DFT results

compound  symmetry  system  functional  strain component in the direction normal to (001) [%]
chalcopyrite copper gallium diselenide  I-42d  ε_biax = -1.6% in the (001) plane  DFT-PBEsol  1.922
MnZn3  P4/mmm  ε_biax = +1.6% in the (001) plane  DFT-PBE  -1.704
FeNiN  P4/mmm  +0.5% biaxial strain in the (001) plane  DFT-PBE  -0.238
InGa3Al2N6  P-4m2  ε_biax = -1.5% in the (001) plane  DFT-PBE  1.612
Ba2ZrTe4  I4/mmm  ε_biax = -2.4% in the (001) plane  DFT-PBEsol  1.589
Mo3P  I-42m  -0.5% biaxial strain in the (001) plane  DFT-PBE  0.452
HfZrGe2O8  P422  ε_biax = -2.4% in the (001) plane  DFT-PBEsol  1.506
rutile hafnium oxide  -  ε_biax = -0.8% in the (001) plane  DFT-PBEsol  0.529
TaNbCN  P4/mmm  ε_biax = +2.4% in the (001) plane  DFT-r2SCAN  -0.824
Zr2TiSiO8  I-4m2  ε_biax = -1% in the (001) plane  DFT-PBE  0.705
Pb3ZrTi2O9  P4mm  +1.5% biaxial strain in the (001) plane  DFT-PBE  -4.783
Re2MoO9  P4/mmm  +2.4% biaxial strain in the (001) plane  DFT-PBE  -0.372